DFT results

compound; space group; case; method; remark; specific surface energy [J/m2]
double perovskite Sr₂CrSbO₆; #12; (111̄) slab; r²SCAN+U; perhaps lowered by a distortion; 1.48